Computed values

Crystal	System	Theory	Remark	E_B of occupied level 49 (numbered from the HOMO, degenerate levels grouped) [eV]
gaseous NiF(iPr-amd)	name: (N,N'-diisopropylacetamidinato)fluoronickel	G0W0@ωB97X-D3(BJ)//ωB97X-D3(BJ)	not checked against measurements	33.4